Compound & Symmetry & System & Method & Result \\
\hline
intermetallic YbCuBi & P6$_3$mc & - & DFT (r2SCAN) & unscreened Drude plasma energy 1.79 eV; smallest eigenvalue of the unscreened plasma frequency tensor 1.28 eV; lowest bulk plasmon energy 12.70 eV; α$_s$ (opaque sample) 54 %; daylight transmittance of a 10 nm film 23 %; spectral width of the indefinite-permittivity range 0.00 eV \\
strontium palladium silicide SrPd$_{11}$Si & C2/m & - & DFT (r2SCAN) & Drude plasma energy ħΩ_p 3.11 eV; root-mean-square Fermi velocity 2.60 ×10⁵ m/s; electrical resistivity times electron MFP 15.4 ×10⁻¹⁶ Ω m²; minimum plasma frequency 2.59 eV; ω$_p$,max 3.41 eV; resistivity × MFP along the best axis 13.5 ×10⁻¹⁶ Ω m² \\
intermetallic Ti$_5$Mn$_4$Pt & P4/mmm & - & DFT (r2SCAN) & Drude plasma energy ħΩ_p 3.15 eV; root-mean-square Fermi velocity 3.36 ×10⁵ m/s; electrical resistivity times electron MFP 18.2 ×10⁻¹⁶ Ω m²; minimum plasma frequency 1.57 eV; ω$_p$,max 3.70 eV; resistivity × MFP along the best axis 13.3 ×10⁻¹⁶ Ω m² \\
Sc$_5$SeS$_5$ & C2/m & - & DFT (r2SCAN) & stiffness coefficient c$_{11}$ 165 GPa; stiffness coefficient c$_{12}$ 30.5 GPa; stiffness coefficient c$_{13}$ 50.9 GPa; stiffness coefficient c$_{22}$ 212 GPa; stiffness coefficient c$_{23}$ 33.6 GPa; stiffness coefficient c$_{33}$ 168 GPa \\
copper nickel niobium oxide Cu$_3$Ni$_4$NbO$_{12}$ & Im-3 & - & r2SCAN+U & unscreened Drude plasma energy 2.38 eV; α$_s$ (opaque sample) 64 %; daylight transmittance of a 10 nm film 69 %; mean interband ε″ (800–2500 nm) 15 \\
intermetallic La$_2$MgRh$_4$Bi$_3$ & P-4m2 & - & DFT (r2SCAN) & average volume per atom 22.5 Å3/atom \\
intermetallic TiMo$_6$ & R-3m & - & DFT (r2SCAN) & ρλ product along the least favorable axis 10.7 ×10⁻¹⁶ Ω m² \\
sodium lutetium molybdenum oxide Na$_5$LuMo$_4$O$_{16}$ & I4$_1$/a & - & DFT (r2SCAN) & closest Mo–O contact distance 1.74 Å; closest Na–O contact distance 2.30 Å; closest Lu–O contact distance 2.32 Å \\
intermetallic NiRuZnGa & Pmmm & - & DFT (r2SCAN) & V$_{zz}$(Ni) -1.92 ×10²¹ V/m²; quadrupole asymmetry parameter for nickel 0.18; Ni quadrupolar coupling magnitude 7.50 MHz; highest Ni NQR frequency 3.77 MHz; V$_{zz}$(Ru) 2.01 ×10²¹ V/m²; quadrupole asymmetry parameter for ruthenium 0.02 \\
TaMnLaSrO$_6$ & Pc & - & hybrid DFT (HSE06) & maximum absolute local magnetic moment on Mn (atomic-sphere integration) 4.24 μB \\
KLiNp2Br8 & P-1 & - & r2SCAN+U & Np spin moment magnitude (with SOC) 3.64 μB; net spin magnetisation including spin-orbit coupling 7.76 μB per formula unit \\
intermetallic La$_2$Rh$_4$In$_3$ & Cmce & - & DFT (r2SCAN) & lightness in the CIE L*a*b* color space 78; CIELAB a* 0.00; b* value 4; C* value in CIELAB color space 4 \\
intermetallic Sr$_6$Cu$_2$In & Immm & - & DFT (r2SCAN) & average volume per atom 36.8 Å3/atom \\
ordered Mg$_{0.75}$Cd$_{0.25}$O & Pmn2$_1$ & - & r2SCAN shifted to the HSE06 gap & long-wavelength limit of the optical refractive index n$_∞$ 1.76; electronic contribution to the dielectric constant 3.09; real part of the complex refractive index at 589 nm 1.80; long-wavelength refractive-index anisotropy 0.019; optical anisotropy Δn (589 nm) 0.023; ν$_d$ 26 \\
Sr$_6$ON$_2$F$_3$ & C2/m & - & DFT (r2SCAN) & stiffness coefficient c$_{44}$ 6.4 GPa; stiffness coefficient c$_{55}$ 28.3 GPa; stiffness coefficient c$_{66}$ 32.4 GPa; stiffness coefficient c$_{15}$ -3.3 GPa; stiffness coefficient c$_{25}$ -3.6 GPa; stiffness coefficient c$_{35}$ -15.5 GPa \\
Zn2GeS4 & I-42m & - & DFT (r2SCAN) & energy separation between the two highest valence bands 0.03 eV \\
MgICl & C2/m & - & r2SCAN + spin-orbit coupling & spin splitting ΔE$_{VB}$ 0.00 meV; linear spin-splitting coefficient for holes 0.00 eV Å; conduction-band spin splitting Δ$_c$ 0.00 meV; conduction-band spin-splitting coefficient α 0.00 eV Å \\
intermetallic Ca$_2$Ga$_2$Al$_5$ & P4/mmm & - & DFT (r2SCAN) & unscreened Drude plasma energy 5.36 eV; smallest eigenvalue of the unscreened plasma frequency tensor 4.16 eV; lowest bulk plasmon energy 13.92 eV; plasmonic figure of merit −ε′/ε″ at 633 nm 0.10; α$_s$ (opaque sample) 33 %; daylight transmittance of a 10 nm film 11 % \\
intermetallic TaRh$_3$Zn$_2$ & P4/mmm & - & DFT (r2SCAN) & average volume per atom 14.3 Å3/atom \\
intermetallic Ba$_2$RhPd & P2$_1$/m & - & DFT (r2SCAN) & ρλ product along the least favorable axis 60.7 ×10⁻¹⁶ Ω m² \\
SrVTeO6 & P-31c & - & DFT (r2SCAN) & theoretical band-gap energy 0.89 eV \\
Nb2GaC MAX phase & P63/mmc & - & DFT (r2SCAN) & interband contribution to ε$_2$ at 3 eV 24; interband contribution to ε$_2$ at 5 eV 13 \\
barium thulium iron oxide BaTmFe$_4$O$_7$ & P2$_1$ & - & DFT (r2SCAN) & Curie-Weiss temperature Θ$_{CW}$ (4f moments not included) -338 K \\
strontium yttrium telluride SrY$_2$Te$_4$ & Pnma & - & r2SCAN+rVV10 shifted to the HSE06 gap & theoretical blueshift of the absorption onset from the bandgap 0.69 eV; absorption threshold for vertical transitions at α = 10 μm⁻¹ 2.66 eV; direct absorption coefficient at 589 nm 0.89 per μm; photovoltaic efficiency limit of a 0.5 μm film from direct optical transitions 15.0 % \\
intermetallic CaNi$_2$Ga$_2$ & P4/nmm & - & DFT (r2SCAN) & interband contribution to ε$_2$ at 3 eV 7.8; interband contribution to ε$_2$ at 5 eV 5.0 \\
intermetallic Sc$_4$FeAl & C2/c & - & DFT (r2SCAN) & mean Bader charge on scandium atoms 1.17 e; mean Bader charge on iron atoms -2.26 e; mean Bader charge on aluminum atoms -2.41 e \\
intermetallic YMg$_4$Zn & Pmma & - & DFT (r2SCAN) & real part of the dielectric function at 633 nm -16; optical dielectric constant (imaginary part, 633 nm) 23 \\
CaGeB$_2$O$_6$ & C2/c & - & DFT (r2SCAN) & V$_{zz}$(Ca) 2.65 ×10²¹ V/m²; quadrupole asymmetry parameter for calcium 0.67; Ca quadrupolar coupling magnitude 2.62 MHz; highest Ca NQR frequency 0.534 MHz; V$_{zz}$(Ge) -3.20 ×10²¹ V/m²; quadrupole asymmetry parameter for germanium 0.02 \\
zirconium iron boride ZrFe$_4$B$_2$ & P4$_2$/mnm & - & DFT (r2SCAN) & E$_f$ -0.30 eV atom⁻¹ \\
C$_{10}$H$_{12}$N$_4$O$_5$ & P-1 & - & r2SCAN+rVV10 & energy separation between the two highest valence bands 0.00 eV \\
intermetallic PdCu$_2$Au & Fm-3m & gold-197 Mössbauer spectra & DFT (r2SCAN) & quadrupole splitting (QS) at the Au site 0.00 mm/s \\
cesium cadmium zirconium sulfide Cs$_2$CdZrS$_4$ & Fddd & - & r2SCAN+rVV10 shifted to the HSE06 gap & refractive index n along [100] at λ = 589 nm 2.17; n$_b$(589 nm) 2.09; refractive index n$_c$ at 589 nm 2.06 \\